Calculated properties

[r2SCAN+rVV10] Re (0001)/LiYF4 (112) stack (remark: this method failed a lab check: a work of adhesion's change between two substrates): W_sep = 0.590 J m⁻², adhesion work (no more than twice the surface energy of the metal) = 0.595 J m⁻², equilibrium contact angle = 145 °
[r2SCAN+rVV10] Fm-3m Co (100)/Cmcm NbB (010) interface, lattice match 4: W_sep = 4.43 J m⁻², shortest interatomic distance across the interface = 2.40 angstrom
[r2SCAN+rVV10] Pnma NiGe (001)/Pnma NiSi (001) interface, lattice match 3: W_sep = 4.20 J m⁻², shortest interatomic distance across the interface = 2.26 angstrom, Φ(NiGe) − Φ(NiSi) = 0.112 eV
[r2SCAN+rVV10] Fm-3m Pt (111)/Cmc21 WP2 (111) interface: W_sep = 3.63 J m⁻², shortest interatomic distance across the interface = 2.20 angstrom, Φ(Pt) − Φ(WP2) = 1.20 eV
[r2SCAN+rVV10] R-3m HgIn(11-20) on Pa-3 PdSb2(100): W_sep = 1.23 J m⁻², shortest interatomic distance across the interface = 2.67 angstrom, Φ(HgIn) − Φ(PdSb2) = -0.608 eV
[r2SCAN+rVV10] Pnma ZrGe (110)/I-42d MgSiAs2 (110) interface (remark: this method failed a lab check: work of separation): W_sep = 1.38 J m⁻²
[r2SCAN+rVV10] Fm-3m Pt (100)/I-42m Cu2CdGeSe4 (001) interface (remark: this method failed a lab check: work of separation): W_sep = 1.74 J m⁻²
[r2SCAN+rVV10] P-3m1 Co2AlSi2 (01-11)/C2/m Ga2O3 (100) interface (remark: this method failed a lab check: work of separation): W_sep = 1.12 J m⁻²
[r2SCAN+rVV10] P42/mnm MoO2 (100)/Fm-3m SrO (100) interface, lattice match 2 (remark: this method failed a lab check: work of separation): W_sep = 0.533 J m⁻²
[r2SCAN+rVV10] Fd-3m ZrMo2(110) on Pm-3m Sc3InN(110): W_sep = 3.34 J m⁻², shortest interatomic distance across the interface = 2.24 angstrom, Φ(ZrMo2) − Φ(Sc3InN) = 1.23 eV
[r2SCAN+rVV10] P4/mmm FePt (100)/P42/mnm SnO2 (100) interface (remark: this method failed a lab check: work of separation): W_sep = 2.05 J m⁻²
[r2SCAN+rVV10] P63cm YInO3 (11-20)/R-3m SrCN2 (01-12) interface: W_sep = 0.965 J m⁻², shortest interatomic distance across the interface = 2.36 angstrom, interface dipole potential = 0.749 eV
[r2SCAN+rVV10] Pm-3m FeNi3 (110)/P63/mmc PtSb (10-10) interface: W_sep = 2.49 J m⁻², shortest interatomic distance across the interface = 2.43 angstrom, Φ(FeNi3) − Φ(PtSb) = -0.200 eV
[r2SCAN+rVV10] Pm-3m ZrIr3 (100)/Pm-3m VTc (110) interface: W_sep = 5.88 J m⁻², shortest interatomic distance across the interface = 2.36 angstrom, Φ(ZrIr3) − Φ(VTc) = 0.291 eV
[r2SCAN+rVV10] C2/m CuAl(001) on I-42d CuAlTe2(001) (remark: this method failed a lab check: work of separation): W_sep = 1.50 J m⁻²
[r2SCAN+rVV10] C2/m As2Te3(001) on Ama2 Sr2GeSe4(010): W_sep = 0.390 J m⁻², shortest interatomic distance across the interface = 2.62 angstrom, interface dipole potential = 0.957 eV